First-principles data

AsCaGa₂O₇P [#146]; sX-LDA; calculated Eg^dir 4.479 eV
MoO₆Pb₃ [#12], biaxial ε∥ = -1%, (001) plane; HSE06; absorption edge at α = 10 μm⁻¹ 3.112 eV; reflectance at 589 nm 21.21 %; refractive index n (λ = 589 nm) 2.707; imaginary part of the refractive index at 589 nm 0.002; refractive index n (λ = 193 nm) 1.963; imaginary part of the refractive index at 193 nm 1.384
CrRh₁₀V [#44]; r²SCAN; DOS within ~0.4 eV of EF 1.089 states/eV per atom
Ca₂HfO₄ [#139], under 15 GPa; HSE06; compression modulus 204 GPa
ScTlTe3 [Cmc21], on the lattice of ScInTe3; r2SCAN+D3(BJ); mean nearest-neighbour distance 2.861 Å; average nearest-neighbor distance at the 4-coordinate Tl site 2.869 Å
GaPbBi2 [Fm-3m]; r²SCAN; V/N 28.8 A^3/atom
Au₃NbS₂Se₂ [#35]; PBEsol; directional harmonic mean hole mass ⟨1/mh*⟩⁻¹ 0.439 m0; G_VRH 20.48 GPa; E_VRH 52.42 GPa; Voigt-Reuss-Hill Poisson ratio ν_VRH 0.280; longitudinal wave velocity of the polycrystalline aggregate 3.032 km s⁻¹
AgCo₂Ti [#123]; PBEsol; formation enthalpy -0.05 eV per atom
B₂V₃ [#127], biaxial ε∥ = +1.6%, (001) plane; HSE06; calculated band gap Eg 0.00 eV [expt.: unstrained B2V3 (P4/mbm): band gap 0 eV (metallic, no gap)]
Au₂CoGeS₄ [#31]; r²SCAN (remark: not the ground state); magnetic moment per atom 0.38 μB per atom
LaPd₆Zr [#123], ε_[100] = +1.5%, uniaxial; PBEsol; V/N 16.8 A^3/atom
Pt7Al3 [C2/m]; r²SCAN; formation enthalpy -0.82 eV per atom
LiCrO2 [C2/m]; PBEsol; calculated band gap Eg 1.19 eV
C₆H₄BClF₃AsO₂ [#15]; MS-B86bl (remark: doubtful: it includes the strain energy of another functional's geometry); formation enthalpy -0.61 eV per atom
BiCaLi [#129]; WC; directional harmonic mean hole mass ⟨1/mh*⟩⁻¹ 0.170 m0
FeNTi [#129], 90° magnetic spiral; PBEsol; calculated band gap Eg 0.00 eV
Co₄Cu₄Pd₄Pt [#87]; PET-OMat-S (machine-learned potential); V/N 13.1 A^3/atom
Ru₈W [#139]; HSE12; calculated band gap Eg 0.00 eV
W2O5 [C2/c], -2% biaxial strain in the (001) plane; r²SCAN; DOS within ~0.4 eV of EF 0.337 states/eV per atom; strain energy 10.96 meV/atom; direction-averaged in-plane stress σip (positive for tension) -6.959 GPa
CdCu₂SeSnTe₃ [#8], ε_[100] = -3%, uniaxial; HSE12s; calculated Eg^dir 0.636 eV
As₅GaIn₅N [#8]; r²SCAN; shortest bond length from In to its first coordination sphere 2.235 Å; first-shell In bond distance (max.) 2.717 Å
ReSTe [F-43m], +2% biaxial strain in the (111) plane; HSE06; calculated Eg^dir 0.866 eV
ordered Fe₃Sn₀.₅Si₀.₅ [#123], in the ferromagnetic phase; r2SCAN-L; DOS within ~0.2 eV of EF 0.777 states/eV per atom; spin polarisation in the vicinity of the Fermi level -33.40 %; largest local magnetic moment (spin contribution) 2.646 μB
rhenium(VI) oxide (ReO₃) [#191], keeping the WO₃ lattice; PBEsol; minimum optical phonon frequency ω_min at the Γ point (imaginary modes negative) 68.94 cm⁻¹
RuTi₄ [#166]; PBEsol+SOC; DOS within ~0.2 eV of EF 1.030 states/eV per atom
La2AgHg [Fm-3m]; optB86b-vdW; V/N 28.0 A^3/atom
CNZr₄ [#119]; MACE-MPA-0 (machine-learned potential); formation enthalpy -0.91 eV per atom
AgCu3S2 [R-3m]; LDA (remark: doubtful: it includes the strain energy of another functional's geometry); formation enthalpy 0.00 eV per atom
CLiNO [#160]; HSE06 (remark: doubtful); directional harmonic mean hole mass ⟨1/mh*⟩⁻¹ 1.918 m0
A-lanthanum sesquioxide; r2SCANh; calculated Eg^dir 5.220 eV [expt.: La2O3 (C-form, Ia-3): optical gap 5.6 eV (film, onset of strong absorption, UV absorption edge)]
Ta5Al [C2/m], at 9 GPa; r²SCAN; V/N 17.0 A^3/atom
LiIn2BiSe2 [I-4m2]; r2SCAN+SOC; V/N 30.1 A^3/atom